When the bimolecular gas-phase abstraction step NH2 + Al(CH3)2Cl → NH3 + Al(CH2)(CH3)Cl is calculated with transition-state theory with Eckart tunneling on CCSD(T)//ωB97X-D3(BJ) (remark: this method's rates of abstraction were about tenfold off measurements; overstated, as the saddle lies below the reactants), the log₁₀ of the second-order rate constant (cm³ molecule⁻¹ s⁻¹) in the infinite-pressure limit at 100 °C is -10.0, the log₁₀ of the second-order rate constant (cm³ molecule⁻¹ s⁻¹) in the infinite-pressure limit at 200 °C is -10.7, the log₁₀ of the second-order rate constant (cm³ molecule⁻¹ s⁻¹) in the infinite-pressure limit at 300 °C is -11.1 and the log₁₀ of the second-order rate constant (cm³ molecule⁻¹ s⁻¹) in the infinite-pressure limit at 400 °C is -11.3.